HSE06 on r²SCAN geometries gives the I2-type BSF on (0001) in indium nitride (space group P6_3mc, no. 186) (compressed by 3% perpendicular to the plane, with the work term for that constant stress included) an electron potential-energy step across the fault, towards the cation face of -0.332 eV.

HSE06 predicts that the N_O defect in melt-quenched amorphous InGaZnO4 (quench rate: 270 K/ps) (local environment of the original O: Zn–O 2.00 and 2.00 Å, In–O 2.09 Å, Ga–O 2.26 Å) (remark: a learned potential made the glass; not checked against measurements, and a related check on crystals missed; the RPA puts such levels lower in energy; one site in one model; includes a lasting rearrangement of the glass) has a trap depth Ec − Et (+1/-1) of 0.42 eV.

DD-r²SCAN predicts that As on N's site next to a vacancy of Ga in wurtzite GaN (space group P63mc) (net spin 1 μB at charge -2 and 0 μB at charge -3) has a mass-weighted atomic displacement between the relaxed -2 and -3 charge states of 1.81 amu^½ Å and a maximum atomic displacement between charge states -2 and -3 of 0.18 Å.

r²SCAN+rVV10//rev-vdW-DF2 gives the reaction Ru(Me-amd)* → Ru(CH3NC(CH3)NCH2)* + H* on Ru(0001) (Me-amd: N,N'-dimethylacetamidinate) (remark: the same calculation in rev-vdW-DF2 missed its lab check) an ETS − EIS, with the adsorbed reactant as initial state of 0.25 eV.

ωB97M-V//ωB97X-D3(BJ) predicts that the product complex of the gas-phase protolysis Pt(acac)2 + HCl → Pt(acac)Cl + Hacac (singlet; Hacac: acetylacetone (enol), acac: acetylacetonate) (remark: not checked against measurements) has a ΔH(298 K) relative to separated reactants of -57.3 kJ mol⁻¹.

ωB97M-V//ωB97X-D3(BJ) predicts that gaseous Si(CH3)3 has a GS spin multiplicity of 2.

r²SCAN ΔSCF on r²SCAN+rVV10 geometries predicts that an O atom (in Cl3MoO; bonded to Mo) of the adsorbed product of the step O-H* + MoOCl4 → O-MoOCl3* + HCl on SiO2(101) (α-cristobalite, single SiOH: 4.9 nm⁻²) (areal coverage of 0.61 per square nanometer) (remark: its lab check passed, but had no case like this; the product may have lower forms) has an initial-state O 1s chemical shift referenced to the substrate signal of 2.23 eV.

r²SCAN + SOC + a Boltzmann size-effect model predicts that Y2Rh3Ge (space group R-3m, no. 166) (Fuchs–Sondheimer p = 0, no grain-boundary scattering, averaged over orientations) (remark: not checked against measurements; its bulk resistivity comes from a calculation that missed its lab check) has an electrical resistivity at T = 295 K for a square cross-section interconnect line with 5 nm width of 67.5 μΩ cm, an electrical resistivity at T = 295 K for a square cross-section interconnect line with 10 nm width of 49.7 μΩ cm, an electrical resistivity at T = 295 K for a square cross-section interconnect line with 20 nm width of 40.8 μΩ cm and an electrical resistivity at T = 295 K for a square cross-section interconnect line with 50 nm width of 35.8 μΩ cm.

ωB97X-D3(BJ) predicts that the gas-phase protolysis Ir(MeCp)(cod) + CH3OH → Ir(CH3O)(cod) + MeCpH (MeCpH: 1-methylcyclopentadiene, cod: 1,5-cyclooctadiene) has a r(Ir–O) for the bond formed in the first product of 1.93 Å, an Ir–O Mayer bond order in the first product (new bond) of 0.77, an Ir Hirshfeld charge (first product) of 0.30 e, a r_H–C (new bond in product 2) of 1.11 Å and a Mayer bond order of the second product's new hydrogen–carbon bond of 0.92.

CCSD(T)//PBE0-D3(BJ) predicts that the gas-phase reaction Ni(tmeda)Cl2 → Ni(tmeda)Cl + Cl (tmeda: tetramethylethylenediamine) (remark: not checked against measurements) has a reaction enthalpy at 298 K of 342.7 kJ mol⁻¹.

DD-PBE0 on HSE06 geometries predicts that S on Si's site next to a vacancy of Si in diamond cubic Si (space group Fd-3m) (charge +1, spin 1/2, about Cs symmetry, nucleus: Si with 4 Si at 2.35 to 2.36 Å, 3.83 Å from the atom with the most spin, mean of 2 alike) (remark: the isotropic part lacks core polarization) has an isotropic HFCC of ²⁹Si of -25.7 MHz and a ²⁹Si anisotropic hyperfine parameter b (with A∥ = a + 2b) of -4.76 MHz.

LAK on r²SCAN geometries predicts that an In atom (bonded to 5 O; 3.61 Å from the defect) at an O vacancy holding one H (charge +1; as H on metal; the missing O was bonded to 3 In and 1 Zn; nearest metals Zn at 2.0 Å, In at 2.2 Å, In at 2.5 Å, In at 2.5 Å and In at 3.6 Å) in amorphous In-Ga-Zn oxide (In:Ga:Zn = 3:1:2) (remark: such values missed their lab check, which had only other elements; a learned potential made the glass) has a ¹¹⁵In C_Q of -399 MHz.

RPBE on rescaled r²SCAN geometries gives a freestanding [100]-oriented nanowire, 1.17 nm in diameter, of ruthenium aluminide (space group Pm-3m, no. 221) (24-atom Al12Ru12 repeat unit) (remark: functionals differ widely on its moments) a N(EF) of 1.04 states/(eV atom).

DD-r²SCAN predicts that an arsenic-on-gallium antisite defect in zinc-blende gallium arsenide (M_tot = 1 μ_B at q = +1, M_tot = 0 μ_B at q = 0) (remark: this level is far from its measurements; such values missed their lab check) has an emission bandwidth at 0 K for electron capture by a center of charge +1 of 0.12 eV and a luminescence band width at 0 K for capture of a hole by the defect with charge 0 of 0.11 eV.

ωB97M-V//PBE0-D3(BJ) predicts that the gas-phase reaction Ru(CO)4(N2) → Ru(CO)4 + N2 (remark: this method missed its lab check) has a BDE at 298 K of 30.1 kJ mol⁻¹, a reaction free energy at 298 K and 1 bar of -14 kJ mol⁻¹, a reaction free energy at 500 K and 1 bar of -45 kJ mol⁻¹ and a reaction free energy at 700 K and 1 bar of -75 kJ mol⁻¹.

r²SCAN-D4//ωB97X-D3(BJ) gives the gas-phase dissociative electron attachment e⁻ + TMDSO → CH3SiH(O)CH3⁻ + SiHMe2 (parent molecule: 1,1,3,3-tetramethyldisiloxane) (remark: not checked against measurements) a 0 K thermochemical threshold energy of 2.56 eV.